DFT results

5-coordinate surface site on α-AlF3(01-12), ligand transfer F* + Ga(NMe2)3 → NMe2* + GaF(NMe2)2, which hands NMe2 to a top Al atom (originally bonded to 5 F), 1.92 nm^2 surface supercell
functional: RPBE//r2SCAN+rVV10
remark: not checked against measurements
adsorption energy before reaction (negative if bound): -0.49 eV
reaction energy (from the separated reactants to the adsorbed products, before desorption): 0.88 eV
reaction energy (from the separated reactants to the separated products, in the surface's lowest form found): 0.94 eV

hydroxylated α-cristobalite SiO2(101) (single silanols, 4.9 OH/nm²), reaction O-InMe2* + tBuOH → O-InMe(OtBu)* + CH4 (co-reactant's ligand exchange; following O-H* + InMe3 → O-InMe2* + CH4; the grafted In is bonded to one O and one OH of the surface), slab area 1.63 nm² per cell
functional: RPBE//r2SCAN+rVV10
remark: not checked against measurements
adsorption energy before reaction (negative if bound): -0.23 eV
reaction energy (from the separated reactants to the separated products): -0.70 eV
reaction energy (from the separated reactants to the adsorbed products, before desorption): -0.58 eV
desorption energy of the gaseous product: -0.12 eV

Si(100)-(2×1), with one I on each dimer atom, etch step (*Si)2(*SiI)SiI + Br(g) → (*Si)2SiIBr + *SiI• (Br• breaking the Si-Si dimer bond), 1.18 nm² cell
functional: HSE06-D3(BJ)//r2SCAN+rVV10
remark: not checked against measurements; includes the strain of a crowded layer; without the halogen atom's spin-orbit coupling
adsorption energy before reaction (negative if bound): -0.67 eV

hydroxylated α-Al2O3(0001), with 15.3 bridging OH per nm², reaction O-Zr(NMe2)3* + H2O → O-Zr(NMe2)2(OH)* + HNMe2 (co-reactant's ligand exchange; following O-H* + Zr(NMe2)4 → O-Zr(NMe2)3* + HNMe2; the grafted Zr is bonded to one O and two OH of the surface), slab area 1.37 nm² per cell
functional: r2SCAN+rVV10
remark: not checked against measurements
adsorption energy before reaction (negative if bound): -0.73 eV
reaction energy (from the separated reactants to the separated products): -0.49 eV
reaction energy (from the separated reactants to the separated products, at the best site found): -0.81 eV
reaction energy (from the separated reactants to the adsorbed products, before desorption): -0.84 eV
desorption energy of the gaseous product: 0.35 eV

bare monoclinic-phase ZrO2(-111), reaction AlMe2(OiPr) → AlMe(OiPr)* + Me* (dissociative adsorption), slab area 1.33 nm² per cell
functional: HSE06-D3(BJ)//r2SCAN+rVV10
remark: not checked against measurements
adsorption energy before reaction (negative if bound): -3.47 eV
reaction energy (from the separated reactants to the product): -3.20 eV
reaction energy (from the separated reactants to the product, at the best site found): -3.28 eV

F-terminated Ge(100)-(2×1) (one F per dimer atom), etch step (*Ge)2(*GeF)GeF + HCl(g) → (*Ge)2GeClF + *GeHF (HCl breaking the Ge-Ge dimer bond), supercell cross-section 1.28 nm²
functional: HSE06-D3(BJ)//r2SCAN+rVV10
remark: not checked against measurements
adsorption energy before reaction (negative if bound): -0.29 eV
reaction energy (from the separated reactants to the product): -0.96 eV

β-Si3N4(0001) (NH2: 6.0/nm², NH: 6.0/nm²), reaction N-GaMe2* + N2H4 → N-GaMe(NHNH2)* + CH4 (co-reactant's ligand exchange; following N-H* + GaMe3 → N-GaMe2* + CH4; the grafted Ga is bonded to one N and one NH2 of the surface), slab area 1.50 nm² per cell
functional: HSE06-D3(BJ)//r2SCAN+rVV10
remark: not checked against measurements
adsorption energy before reaction (negative if bound): -0.55 eV
reaction energy (from the separated reactants to the separated products): -0.61 eV
reaction energy (from the separated reactants to the separated products, at the best site found): -1.03 eV
reaction energy (from the separated reactants to the adsorbed products, before desorption): -0.80 eV
desorption energy of the gaseous product: 0.19 eV

mono-H diamond(100)-(2×1), one H per dimer atom, etch step (*C)2(*CH)CH + Cl(g) → (*C)2(*CH)C• + HCl(g) (Cl• taking H), 1.01 nm^2 surface supercell
functional: RPBE//r2SCAN+rVV10
remark: not checked against measurements; the gas has taken charge in one state, which semilocal DFT tends to put too low; without the halogen atom's spin-orbit coupling
adsorption energy before reaction (negative if bound): -0.75 eV

LiF surface with (100) orientation, ligand transfer F* + Al(NMe2)3 → NMe2* + AlF(NMe2)2, which hands NMe2 to a top Li atom (originally bonded to 5 F), 1.18 nm^2 surface supercell
functional: rev-vdW-DF2//r2SCAN+rVV10
remark: not checked against measurements
adsorption energy before reaction (negative if bound): -1.14 eV
reaction energy (from the separated reactants to the separated products, in the surface's lowest form found): 1.79 eV

H-covered Ge(001)-2×1, reaction Si3H8(g) + H* → SiH3* + Si2H6(g) (exchange with a surface group; the two bonds swap partners) at a surface Sn atom next to Ge, 2.56 nm² cell
functional: rev-vdW-DF2//r2SCAN+rVV10
remark: not checked against measurements
adsorption energy before reaction (negative if bound): -0.40 eV
reaction energy (from the separated reactants to the separated products): -0.43 eV
reaction energy (from the separated reactants to the adsorbed products, before desorption): -0.70 eV
desorption energy of the gaseous product: 0.27 eV

fluorinated hexagonal wurtzite (P6_3mc) ZnO(10-10) with 11.9 F/nm², ligand transfer F* + SiH2Cl2 → Cl* + SiH2FCl, which hands Cl to a top Zn atom (originally bonded to 4 F and 1 O), 1.34 nm^2 surface supercell
functional: rev-vdW-DF2//r2SCAN+rVV10
remark: not checked against measurements; the surface is metastable, as it has a lower form
adsorption energy before reaction (negative if bound): -0.39 eV
reaction energy (from the separated reactants to the separated products): -0.94 eV
reaction energy (from the separated reactants to the adsorbed products, before desorption): -1.35 eV
desorption energy of the gaseous product: 0.40 eV

GaF3 (amorphous), ligand transfer F* + Hacac → acac* + HF, which hands acac to a top Ga atom (originally bonded to 5 F), 1.39 nm^2 surface supercell
functional: r2SCAN+rVV10
remark: not checked against measurements; one site of one small amorphous model
adsorption energy before reaction (negative if bound): -1.58 eV
reaction energy (from the separated reactants to the separated products, in the surface's lowest form found): -0.98 eV